We ran LAK on r²SCAN geometries on an O atom (bonded to 3 In; 3.30 Å from the defect) at interstitial H (charge -1; as a hydroxyl; nearest metals In at 2.7 Å, In at 2.8 Å, In at 2.9 Å, Ga at 2.9 Å and Zn at 3.1 Å) in amorphous In-Ga-Zn oxide (In:Ga:Zn = 3:1:1) (remark: such values missed their lab check; a learned potential made the glass; it may ionize in a larger cell; metals trap two of the electrons, and in HSE06 such forms are almost never as stable as charge +1; includes a lasting rearrangement of the glass) and found that its ¹⁷O quadrupolar coupling constant C_Q is 1.82 MHz. We ran LAK on r²SCAN geometries on an O atom (bonded to 4 In; 3.30 Å from the defect) at an O vacancy (charge 0; the missing O was bonded to 1 In and 3 Zn; nearest metals In at 1.5 Å, Zn at 1.7 Å, Zn at 2.4 Å, Zn at 2.4 Å and In at 3.4 Å) in amorphous ternary oxide containing indium and zinc in a mole ratio of 1 to 1 (remark: such values missed their lab check; a learned potential made the glass) and found that its ¹⁷O quadrupolar coupling constant C_Q is -1.89 MHz. We ran LAK on r²SCAN geometries on an O atom (bonded to 4 In; 2.64 Å from the defect) at an O vacancy (charge 0; the missing O was bonded to 2 In and 2 Zn; nearest metals In at 1.5 Å, Zn at 1.9 Å, In at 2.6 Å, Zn at 3.0 Å and Zn at 3.0 Å) in amorphous ternary oxide containing indium and zinc in a mole ratio of 1 to 2 (remark: such values missed their lab check; a learned potential made the glass) and found that its ¹⁷O quadrupolar coupling constant C_Q is 3.10 MHz. We ran HSE06 on r²SCAN geometries on an O atom (bonded to 1 In, 1 Ga and 1 Zn; 2.76 Å from the defect) at an O vacancy holding one H (charge -1; as H on metal; the missing O was bonded to 1 Ga and 2 Zn; nearest metals Ga at 1.7 Å, Zn at 1.9 Å, Zn at 2.1 Å, Ga at 3.2 Å and Ga at 3.6 Å) in amorphous InGaZnO4 (remark: such values missed their lab check; a learned potential made the glass; it may ionize in a larger cell; metals trap two of the electrons, and in HSE06 such forms are almost never as stable as charge +1) and found that its ¹⁷O quadrupolar coupling constant C_Q is 5.45 MHz. We ran r²SCAN with semicore states on an O atom (bonded to 1 In and 2 Ga at 1.83 to 2.09 Å) in amorphous ternary oxide containing indium and gallium in a mole ratio of 1 to 2 (pristine, quenched model 1) (remark: such values missed their lab check; a learned potential made the glass) and found that its ¹⁷O quadrupolar coupling constant C_Q is 5.51 MHz. When an O atom (bonded to 3 In and 1 Zn at 2.10 to 2.25 Å) in amorphous phase of In-Ga-Zn-O with 4:2:3 cation stoichiometry (pristine, quenched model 3) is calculated with LAK on r²SCAN geometries (remark: such values missed their lab check; a learned potential made the glass), the ¹⁷O quadrupolar coupling constant C_Q is 2.44 MHz. We ran LAK on r²SCAN geometries on an O atom (bonded to 1 In, 1 Ga and 1 Zn; 2.92 Å from the defect) at an O vacancy holding one H (charge +1; as H on metal; the missing O was bonded to 3 In and 1 Zn; nearest metals Zn at 1.8 Å, In at 2.2 Å, In at 2.4 Å, In at 2.6 Å and In at 3.2 Å) in amorphous phase of In-Ga-Zn-O with 2:1:2 cation stoichiometry (remark: such values missed their lab check; a learned potential made the glass) and found that its ¹⁷O quadrupolar coupling constant C_Q is -3.27 MHz. We ran HSE06 on r²SCAN geometries on an O atom (bonded to 1 In, 1 Ga and 2 Zn; to 1 In, 1 Ga and 1 Zn without the defect; 3.52 Å from the defect) at interstitial H (charge +1; as a hydroxyl; nearest metals Zn at 2.4 Å, In at 2.7 Å, In at 2.7 Å, In at 2.7 Å and Ga at 3.4 Å) in amorphous In-Ga-Zn oxide (In:Ga:Zn = 3:1:2) (remark: such values missed their lab check; a learned potential made the glass) and found that its ¹⁷O quadrupolar coupling constant C_Q is 3.11 MHz. We ran LAK on r²SCAN geometries on an O atom (bonded to 1 Ga and 2 Zn; 3.76 Å from the defect) at interstitial H (charge +1; as a hydroxyl; nearest metals Zn at 2.4 Å, In at 2.4 Å, Zn at 2.6 Å, Ga at 2.7 Å and Zn at 2.9 Å) in amorphous phase of In-Ga-Zn-O with 2:2:1 cation stoichiometry (remark: such values missed their lab check; a learned potential made the glass) and found that its ¹⁷O quadrupolar coupling constant C_Q is 2.87 MHz. When an O atom (bonded to 3 In and 1 Zn; 3.14 Å from the defect) at interstitial H (charge -1; as a hydroxyl; nearest metals In at 2.5 Å, In at 2.6 Å, In at 2.8 Å, In at 2.8 Å and Zn at 3.4 Å) in amorphous In-Ga-Zn oxide (In:Ga:Zn = 10:1:1) is calculated with DFT (r2SCAN) (remark: such values missed their lab check; a learned potential made the glass; it may ionize in a larger cell; metals trap two of the electrons, and in HSE06 such forms are almost never as stable as charge +1), the ¹⁷O quadrupolar coupling constant C_Q is 2.12 MHz and the EFG asymmetry parameter η is 0.78. We ran r²SCAN with semicore states on an O atom (bonded to 3 Ga at 1.85 to 1.99 Å) (the lower in coupling of 2 such) in amorphous ternary oxide containing gallium and zinc in a mole ratio of 5 to 1 (pristine, quenched model 1) (remark: such values missed their lab check; a learned potential made the glass) and found that its ¹⁷O quadrupolar coupling constant C_Q is 5.60 MHz. When an O atom (bonded to 2 Ga and 1 Zn; 2.78 Å from the defect) at interstitial H (charge -1; as H on metal; nearest metals Zn at 1.6 Å, In at 2.1 Å, Ga at 2.4 Å, Ga at 3.1 Å and Ga at 3.2 Å) in amorphous phase of In-Ga-Zn-O with 1:3:2 cation stoichiometry is calculated with DFT (r2SCAN) (remark: such values missed their lab check; a learned potential made the glass; usually not the lowest form at this charge; includes a lasting rearrangement of the glass), the ¹⁷O quadrupolar coupling constant C_Q is 4.46 MHz and the EFG asymmetry parameter η is 0.79. We ran r²SCAN with semicore states on an O atom (bonded to 1 In, 1 Ga and 2 Zn at 1.88 to 2.20 Å) in amorphous phase of In-Ga-Zn-O with 2:3:1 cation stoichiometry (pristine, quenched model 2) (remark: such values missed their lab check; a learned potential made the glass) and found that its ¹⁷O quadrupolar coupling constant C_Q is -3.65 MHz. When an O atom (bonded to 2 In and 1 Ga; 3.83 Å from the defect) at interstitial H (charge +1; as a hydroxyl; nearest metals In at 2.7 Å, In at 2.7 Å, In at 2.9 Å, Ga at 2.9 Å and In at 3.0 Å) in amorphous ternary oxide containing indium and gallium in a mole ratio of 1 to 1 is calculated with LAK on r²SCAN geometries (remark: such values missed their lab check; a learned potential made the glass), the ¹⁷O quadrupolar coupling constant C_Q is 3.67 MHz. When an O atom (bonded to 3 In and 1 Zn; 2.69 Å from the defect) at an O vacancy (charge 0; the missing O was bonded to 2 In, 1 Ga and 1 Zn; nearest metals Ga at 1.8 Å, In at 2.1 Å, In at 2.1 Å, Zn at 2.5 Å and Ga at 3.5 Å) in amorphous phase of In-Ga-Zn-O with 5:1:3 cation stoichiometry is calculated with DFT (r2SCAN) (remark: such values missed their lab check; a learned potential made the glass), the ¹⁷O quadrupolar coupling constant C_Q is -3.38 MHz and the EFG asymmetry parameter η is 0.60. We ran DFT (r2SCAN) on an O atom (bonded to 3 Ga; 3.85 Å from the defect) at interstitial H (charge -1; as a hydroxyl; nearest metals Ga at 2.6 Å, Ga at 2.6 Å, Ga at 2.8 Å, Ga at 2.8 Å and Ga at 2.9 Å) in amorphous Ga2O3 (remark: such values missed their lab check; a learned potential made the glass; metals trap two of the electrons, and in HSE06 such forms are almost never as stable as charge +1) and found that its ¹⁷O quadrupolar coupling constant C_Q is 6.15 MHz and its EFG asymmetry parameter η is 0.30. When an O atom (bonded to 3 In and 1 Ga; 2.65 Å from the defect) at an O vacancy (charge 0; the missing O was bonded to 3 In and 1 Ga; nearest metals Ga at 1.6 Å, In at 1.9 Å, In at 2.4 Å, In at 2.5 Å and In at 3.7 Å) in amorphous In-Ga oxide (In:Ga = 3:1) is calculated with LAK on r²SCAN geometries (remark: such values missed their lab check; a learned potential made the glass; the sign means little, as η is near 1), the ¹⁷O quadrupolar coupling constant C_Q is 1.71 MHz. When an O atom (bonded to 3 In and 1 Ga; 2.87 Å from the defect) at an O vacancy holding two H (charge 0; as two H on metals; the missing O was bonded to 4 In; nearest metals In at 1.9 Å, In at 2.4 Å, In at 2.6 Å, In at 3.5 Å and In at 3.6 Å) in amorphous phase of In-Ga-Zn-O with 2:1:1 cation stoichiometry is calculated with DFT (r2SCAN) (remark: such values missed their lab check; a learned potential made the glass; includes a lasting rearrangement of the glass), the ¹⁷O quadrupolar coupling constant C_Q is 3.86 MHz and the EFG asymmetry parameter η is 0.67. We ran HSE06 on r²SCAN geometries on an O atom (bonded to 2 In, 1 Ga and 1 Zn; 3.91 Å from the defect) at an O vacancy holding two H (charge +2; as one H on metal and a hydroxyl; the missing O was bonded to 3 In and 1 Zn; nearest metals Zn at 1.9 Å, In at 2.1 Å, In at 2.2 Å, In at 2.4 Å and In at 3.6 Å) in amorphous phase of In-Ga-Zn-O with 4:1:1 cation stoichiometry (remark: such values missed their lab check; a learned potential made the glass) and found that its ¹⁷O quadrupolar coupling constant C_Q is 1.89 MHz. When an O atom (bonded to 5 Zn; 3.12 Å from the defect) at interstitial H (charge +1; as a hydroxyl; nearest metals Zn at 2.4 Å, Zn at 2.5 Å, Zn at 2.5 Å, Zn at 2.6 Å and Zn at 2.6 Å) in amorphous ternary oxide containing gallium and zinc in a mole ratio of 1 to 5 is calculated with HSE06 on r²SCAN geometries (remark: such values missed their lab check; a learned potential made the glass), the ¹⁷O quadrupolar coupling constant C_Q is -2.12 MHz. When an O atom (bonded to 4 In; 3.30 Å from the defect) at interstitial H (charge +1; as a hydroxyl; nearest metals In at 2.6 Å, In at 2.7 Å, In at 2.8 Å, In at 2.9 Å and In at 3.1 Å) in amorphous In2O3 is calculated with HSE06 on r²SCAN geometries (remark: such values missed their lab check; a learned potential made the glass), the ¹⁷O quadrupolar coupling constant C_Q is -2.02 MHz. When an O atom (bonded to 1 In and 3 Zn; 3.91 Å from the defect) at an O vacancy holding one H (charge +1; as H on metal; the missing O was bonded to 1 In, 2 Ga and 1 Zn; nearest metals Ga at 1.8 Å, Zn at 2.0 Å, Ga at 2.3 Å, In at 2.6 Å and In at 3.3 Å) in amorphous In-Ga-Zn oxide (In:Ga:Zn = 2:1:3) is calculated with LAK on r²SCAN geometries (remark: such values missed their lab check; a learned potential made the glass; the sign means little, as η is near 1), the ¹⁷O quadrupolar coupling constant C_Q is -3.01 MHz. When an O atom (bonded to 4 Zn at 1.92 to 1.99 Å) in amorphous phase of In-Ga-Zn-O with 1:1:4 cation stoichiometry (pristine, quenched model 2) is calculated with HSE06 on r²SCAN geometries (remark: such values missed their lab check; a learned potential made the glass), the ¹⁷O quadrupolar coupling constant C_Q is -0.56 MHz. We ran DFT (r2SCAN) on an O atom (bonded to 2 Ga and 1 Zn; to 2 Ga and 2 Zn without the defect; 2.59 Å from the defect) at an O vacancy holding two H (charge 0; as two H on metals; the missing O was bonded to 2 Ga and 1 Zn; nearest metals Ga at 1.8 Å, Zn at 1.9 Å, Ga at 2.2 Å, Zn at 3.2 Å and Ga at 3.2 Å) in amorphous Ga-Zn oxide (Ga:Zn = 1:1) (remark: such values missed their lab check; a learned potential made the glass) and found that its ¹⁷O quadrupolar coupling constant C_Q is 4.57 MHz and its EFG asymmetry parameter η is 0.54. When an O atom (bonded to 4 Zn; 2.85 Å from the defect) at an O vacancy (charge 0; the missing O was bonded to 1 In and 3 Zn; nearest metals In at 1.7 Å, Zn at 1.8 Å, Zn at 1.9 Å, Zn at 2.3 Å and Zn at 3.4 Å) in amorphous In-Zn oxide (In:Zn = 1:3) is calculated with LAK on r²SCAN geometries (remark: such values missed their lab check; a learned potential made the glass), the ¹⁷O quadrupolar coupling constant C_Q is 2.40 MHz. We ran DFT (r2SCAN) on an O atom (bonded to 1 Ga and 3 Zn at 1.92 to 2.05 Å) in amorphous phase of In-Ga-Zn-O with 1:2:1 cation stoichiometry (pristine, quenched model 1) (remark: such values missed their lab check; a learned potential made the glass) and found that its ¹⁷O quadrupolar coupling constant C_Q is 1.37 MHz and its EFG asymmetry parameter η is 0.22. When an O atom (bonded to 3 In and 1 Zn; 3.95 Å from the defect) at an O vacancy holding one H (charge +1; as H on metal; the missing O was bonded to 3 In and 1 Ga; nearest metals Ga at 2.1 Å, In at 2.2 Å, In at 2.3 Å, In at 2.6 Å and Zn at 3.6 Å) in amorphous phase of In-Ga-Zn-O with 3:2:1 cation stoichiometry is calculated with HSE06 on r²SCAN geometries (remark: such values missed their lab check; a learned potential made the glass), the ¹⁷O quadrupolar coupling constant C_Q is 3.58 MHz. When an O atom (bonded to 2 Ga and 1 Zn; to 1 In, 2 Ga and 1 Zn without the defect; 3.05 Å from the defect) at interstitial H (charge -1; as a hydroxyl; nearest metals Ga at 2.6 Å, In at 2.7 Å, In at 2.8 Å, In at 2.9 Å and Zn at 2.9 Å) in amorphous phase of In-Ga-Zn-O with 1:4:1 cation stoichiometry is calculated with DFT (r2SCAN) (remark: such values missed their lab check; a learned potential made the glass; metals trap two of the electrons, and in HSE06 such forms are almost never as stable as charge +1; includes a lasting rearrangement of the glass), the ¹⁷O quadrupolar coupling constant C_Q is 4.22 MHz and the EFG asymmetry parameter η is 0.25.